Calculated properties

compound & case & theory & remark & energy of adsorption, negative when adsorption is favorable [eV] \\
\hline
CH4 adsorbed on dried amorphous SiO2, with strained, exposed Si and 1.4 free OH per nm² & coverage 0.69 per nm², intact & ωB97M-V//r2SCAN+rVV10 & the same calculation in r2SCAN+rVV10 missed its lab check; one small patch, and a learned potential made the glass; the surface is metastable, as it has a lower form & -0.27 \\